Simulation summary

RPBE predicts that Bi at the Σ7 (321)/[$\bar{1}$11] symmetric tilt GB in bcc Mo (one solute atom per 0.93 nm²) (remark: only its sign in r2SCAN was checked against measurements) has a Rice-Wang ΔW$_{sep}$ per solute, most favorable free-surface site on either side of the fracture (< 0 embrittling) of -2.82 eV. RPBE gives the C_N substitutional defect at the Σ5 (210)[001] STGB in B1-type TiN (one solute atom per 0.80 nm²) (remark: not checked against measurements) a Rice-Wang ΔW$_{sep}$ per solute, most favorable free-surface site on either side of the fracture (< 0 embrittling) of -0.07 eV.